DFT results

rhombohedral BTO, Ce substitutional on Ti
functional: DFT-HSE06
remark: this charge state isn't settled
distance from the Ce atom to its nearest neighbour, O (charge +1): 2.15 Å
displacement of the Ce atom from the lattice site (charge +1): 0.20 Å
distance from the Ce atom to its nearest neighbour, O (charge 0): 2.15 Å
displacement of the Ce atom from the lattice site (charge 0): 0.20 Å